Calculated properties

Within LAK on r2SCAN geometries, an O atom (bonded to 2 In, 1 Ga and 1 Zn at 1.89 to 2.28 Å) in amorphous In-Ga-Zn oxide (In:Ga:Zn = 3:2:1) (defect-free, quenched sample 5) (remark: such values missed their lab check; a learned potential made the glass) is found to have a nuclear quadrupole coupling constant C_Q of ¹⁷O of -2.46 MHz. A defect pair of tantalum at the hafnium position and a hydrogen interstitial defect (Ta$_\text{Hf}$–H$_\text{i}$) in HfO$_2$ in Pca2$_1$, no. 29 (ground-state structure at each charge state q) was studied in DD-r2SCAN (remark: the pair may not be bound; not checked against measurements), where its lowest principal elastic dipole moment at charge +2 and E$_F$ = E$_v$ (positive sign: defect expands the lattice) equals -9.1 eV, its elastic dipole P$_{mid}$ (intermediate eigenvalue, positive for outward expansion of the crystal), charge +2, E$_F$ = VBM equals -1.8 eV and its elastic dipole tensor, max. principal value (q = +2, E$_F$ at VBM, > 0 for expansion) equals 3.1 eV. Within ωB97M-V//ωB97X-D3(BJ), the electron-induced breakup of a free Cr(C$_6$H$_6$) molecule into atomic chromium, the C$_6$H$_6$⁺ cation and 2 outgoing electrons (remark: not checked against measurements; unsure, as CCSD(T) disagrees) is found to have a thermodynamic threshold energy at 0 K of 9.14 eV. Within HSE06 ΔSCF on r2SCAN geometries, an indium-on-phosphorus antisite (InP) in zincblende InP in F$\bar{4}$3m, no. 216 (charge +4, atom: In with 3 P at 2.87 to 2.88 Å and 6 In at 3.07 to 3.57 Å, part of the defect) (remark: such values missed their lab check, which had only other elements; one k-point can split like atoms by about 0.3 eV) is found to have an In 3d XPS chemical shift relative to the defect-free host of 1.77 eV.